Calculated properties

Task: estimate the vdW-DF-C09 result for Y₂Co₂Zn (space group P4/mbm, no. 127).
Answer: electronic density of states near the Fermi level (within about 0.4 eV) 0.938 states/eV per atom

Q: What does EV93 give for HgS (space group Pmmn)?
A: The calculated minimum direct energy gap is 0.445 eV.
When HgS (P3121) is measured, the band gap is 2.1 eV (red form).

Task: estimate the r2SCAN result for a Mo atom occupying a vanadium lattice site in A15 V₃Pd (1 in every 24 substituted).
Answer: electronic density of states near the Fermi level (within about 0.4 eV) 1.261 states/eV per atom

Q: What does HSE06 give for Hf₂Zr₂N₃ (space group P1̄, no. 2)?
A: The electronic density of states near the Fermi level (within about 0.4 eV) is 0.313 states/eV per atom.

Task: estimate the PBEsol result for Sb substituting for Ni in 2H-BaNiO3 (space group P63/mmc) (1 in 12).
Answer: total magnetization of the cell 1 μ_B and maximum site-projected spin moment 0.304 μ_B

Q: What does r2SCAN+D3(BJ) give for the (11-20) surface of Y2SnC (space group R-3m) (5.4 Å film)?
A: The surface energy is 1.54 J/m^2.

Q: What does r2SCAN give for the (100) surface of Si2CSn (space group Fmm2) (12.8 Å film)?
A: The calculated energy gap is 0.82 eV.

Task: estimate the r2SCAN result for CdHg₂S₃ (space group Cmc2₁, no. 36).
Answer: calculated minimum direct energy gap 0.429 eV